DFT results

compound & symmetry & system & theory & remark & result \\
\hline
Sb4Te3 & R-3m & Ca substituting for Sb (6-fold site), 1 in 16 & DFT-HSE06 & - & calculated gap between filled and empty levels 0.000 eV \\
NaPS$_3$ & P2$_1$/m, monoclinic & As replacing S (site 3 of 5), 1/24 substitution & DFT-r2SCAN & - & calculated widest gap near the Fermi level 1.015 eV; calculated gap between filled and empty levels 1.015 eV \\
GaB5N6 & P-62m & - & PET-OMat-S (machine-learned potential) & doubtful: it includes the strain energy of another functional's geometry & energy of mixing from BN and GaN in the P-6m2 structure 153.6 meV/atom \\
Na$_2$TlPO$_4$ & I-42m, tetragonal & - & MACE-MPA-0 (machine-learned potential) & - & shear modulus (Hill average) 12.44 GPa; Young's modulus (Hill average) 34.35 GPa; elastic constant C11 90.63 GPa; elastic constant C12 27.00 GPa; elastic constant C13 41.44 GPa; elastic constant C33 48.09 GPa \\